Computed values

In4AlGaAs4Sb2 (space group P3m1) was studied in AM05, where its theoretical band gap equals 0.00 eV. Within LDA, ordered Al0.5In0.5AuSb2 (space group P222) is found to have a density of states within about 0.2 eV of the Fermi level of 0.508 states/eV per atom. Within optB88-vdW, ordered Sc0.5Ga0.5N (space group R-3m) (-0.5% (10-10) biaxial strain) is found to have a volume of 10.6 Å³/atom. Within PBEsol, ordered Sc0.5Ga0.25Al0.25N (space group P3m1) (+1.6% (0001) biaxial strain) is found to have an energy relative to the unstrained cell of 4.474 meV/atom and a mean in-plane stress, positive in tension of 3.526 GPa. ordered Sn0.25Si0.75O2 (space group C2) (+2% biaxial (001) strain at constant perpendicular cell length) was studied in PBE, where its mean distance to the nearest neighbour equals 1.656 Å, its shortest distance from Si to its first shell of neighbours equals 1.621 Å and its longest distance from Si to its first shell of neighbours equals 1.641 Å. Within PBEsol, Al1 Pb1 (space group R-3m) is found to have a volume of 24.5 Å³/atom. 1T-tantalum diselenide was studied in optB88-vdW (remark: without LO-TO splitting), where its top optical phonon equals 250 cm-1. Within PET-OMat-S (machine-learned potential), ordered Ca0.5Sr0.5HfO3 (space group P4/mmm) (pressurized to 3 GPa) is found to have a volume of 13.7 Å³/atom. Within PBEsol, Al2 C4 Hf3 Ta3 (space group P3m1) is found to have a volume of 14.0 Å³/atom. Within PBEsol, ordered LiCd0.5Zn0.5F3 (space group R3) (ε_[11-20] = +2.4%, uniaxial) is found to have a lattice constant a of 5.228 Å, a lattice constant c of 13.98 Å, a density of 4.529 g/cm³, a mean distance to the nearest neighbour of 1.978 Å, a shortest distance from Zn to its first shell of neighbours of 2.003 Å and a longest distance from Zn to its first shell of neighbours of 2.106 Å. Within PBEsol, Ba1 Hf1 La2 O6 (space group R32) is found to have a density of 6.618 g/cm³, a mean distance to the nearest neighbour of 2.171 Å, a lattice constant a of 6.226 Å, a lattice constant c of 15.46 Å and a mean distance from the La site to its 6 nearest neighbours of 2.399 Å. AlB2-type ThAl2 (ε_[0001] = +1.2%, uniaxial) was studied in MACE-MPA-0 (machine-learned potential) (remark: without LO-TO splitting), where its top optical phonon equals 385 cm-1.